Relaxed structures from a DFT study of the aqueous cleavage of the Si-C bond of Si(OSiH3)(OH)2-CH3 (a cluster model of a low-k organosilicate) by H3PO4; 3 further explicit waters

They can include metastable forms and fragments. Learned potentials proposed many of the starting structures.

The reactants' complex (1 C, 17 H, 10 O, 1 P and 2 Si atoms, singlet), relaxed in B3LYP-D4 in a continuum of water:
31
pbc="F F F"
O 2.119 -1.547 -0.964
Si 1.918 0.013 -0.496
O 0.828 0.779 -1.478
O 1.306 0.004 1.028
Si 0.864 0.796 2.395
C 3.522 0.908 -0.582
O -2.645 1.714 -0.271
P -2.532 0.161 -0.323
O -4.027 -0.344 -0.491
O -2.157 -0.304 1.112
O -1.629 -0.343 -1.403
O -0.502 3.047 -0.704
O -1.149 -2.626 1.411
O -0.336 -2.73 -1.175
H 1.298 -2.086 -1.077
H -0.07 0.361 -1.541
H 0.152 -0.151 3.282
H -0.014 1.948 2.079
H 2.077 1.297 3.09
H 4.268 0.433 0.074
H 3.918 0.913 -1.61
H 3.395 1.953 -0.256
H -1.78 2.255 -0.422
H -4.424 -0.168 -1.362
H -0.571 -3.417 -1.817
H 0.126 2.335 -0.979
H -0.147 3.395 0.129
H -1.749 -1.247 1.232
H -0.789 -2.825 0.51
H -0.89 -1.939 -1.39
H -0.377 -2.588 1.998

The products' complex (1 C, 17 H, 10 O, 1 P and 2 Si atoms, singlet), relaxed in B3LYP-D4 in a continuum of water:
31
pbc="F F F"
O 0.013 -1.601 -1.641
Si 0.881 -0.267 -1.342
O 2.461 -0.55 -1.558
O 0.329 0.922 -2.28
Si 0.033 2.522 -2.541
C -2.757 0.815 -0.517
O 0.631 0.219 0.231
P 1.16 -0.037 1.691
O 1.525 -1.564 1.767
O -0.072 0.245 2.616
O 2.317 0.808 2.058
O 4.035 1.065 -0.112
O -0.442 -2.938 0.703
O -2.148 -1.315 2.131
H -0.185 -2.2 -0.88
H 3.105 0.064 -1.104
H -0.123 3.222 -1.245
H 1.168 3.108 -3.292
H -1.209 2.639 -3.337
H -2.01 1.398 0.038
H -2.982 1.313 -1.471
H -3.679 0.736 0.079
H -2.359 -0.19 -0.715
H 0.818 -2.197 1.422
H -0.891 -0.319 2.447
H 4.046 1.984 -0.421
H 3.503 1.077 0.718
H -1.195 -2.515 1.181
H -0.542 -3.897 0.808
H -2.862 -0.884 1.632
H -2.569 -1.668 2.932

An intermediate (1 C, 17 H, 10 O, 1 P and 2 Si atoms, singlet), relaxed in B3LYP-D4 in a continuum of water:
31
pbc="F F F"
O -0.984 -0.483 -1.348
Si -0.027 0.686 -1.634
O 1.208 1.15 -0.767
O -0.136 1.545 -2.961
Si -0.984 1.976 -4.334
C -1.894 2.749 -0.27
O -0.314 0.105 2.43
P 1.155 -0.205 2.566
O 1.362 -1.67 3.157
O 1.83 0.711 3.682
O 1.99 -0.032 1.317
O 2.176 -2.264 -0.331
O 0.326 -3.333 1.282
O -1.51 -1.512 0.876
H -1.306 -1.117 -0.068
H 1.49 0.679 0.109
H -2.168 1.1 -4.462
H -1.385 3.389 -4.177
H -0.068 1.805 -5.48
H -2.519 3.466 0.282
H -1.096 3.304 -0.785
H -2.525 2.219 -1
H -1.465 2.037 0.451
H 0.98 -2.383 2.576
H 1.335 0.767 4.517
H 2.234 -1.468 0.247
H 3.062 -2.656 -0.318
H 0.227 -4.297 1.314
H 1.028 -3.123 0.607
H -1.105 -0.825 1.538
H -0.915 -2.321 0.983

An intermediate (1 C, 17 H, 10 O, 1 P and 2 Si atoms, singlet), relaxed in B3LYP-D4 in a continuum of water:
31
pbc="F F F"
O -0.972 -1.259 -1.539
Si -0.418 0.155 -1.997
O 0.777 0.901 -1.385
O -1.181 0.655 -3.289
Si -1.51 1.838 -4.423
C -2.557 1.791 -0.475
O 0.307 2.372 2.228
P 0.733 0.961 2.119
O -0.524 0.027 1.906
O 1.496 0.501 3.408
O 1.736 0.646 0.94
O -0.088 -2.282 0.673
O 2.571 -2.039 0.856
O 2.283 -1.959 3.578
H -0.622 -1.707 -0.701
H 1.35 0.764 -0.012
H -0.676 3.024 -4.132
H -1.186 1.271 -5.748
H -2.947 2.159 -4.314
H -2.951 2.09 0.506
H -1.516 2.142 -0.543
H -3.153 2.242 -1.28
H -2.62 0.693 -0.544
H -0.358 -0.884 1.522
H 1.777 -0.478 3.475
H -0.468 -3.114 0.996
H 0.901 -2.385 0.68
H 2.513 -1.063 0.772
H 3.269 -2.333 0.251
H 2.47 -2.174 2.634
H 1.563 -2.555 3.839
